DFT results

* orthorhombic K2BiNbO6 in No. 26: r²SCAN electronic part of the relative permittivity at the r²SCAN level 5.96
* monoclinic InGaF4 in No. 14: r²SCAN electronic part of the relative permittivity at the r²SCAN level 3.40
* monoclinic Ag3Al5S9 in No. 9: r²SCAN electronic part of the relative permittivity at the r²SCAN level 5.17
* BaYHO2 in P3221: r²SCAN electronic part of the relative permittivity at the r²SCAN level 4.01